DFT results

compound; case; method; remark; net Ru growth per cycle at 100 °C [atoms/nm²]
thermal ALD of Ru on Ru(0001) from Ru(acac)2(CO)2, then N2H4; doses: 10 Pa for 2 s then 100 Pa for 10 s, with 5 s purges, acac: acetylacetonate; a mean-field microkinetic model on r²SCAN+rVV10//rev-vdW-DF2 (worse than guessing on published processes); "this model missed its lab check; the model has no sink for the precursor's carbon, so any that stays limits growth; no growth of Ru, with solid C favoured; that may be false, as this functional puts deposition too far uphill"; 0.00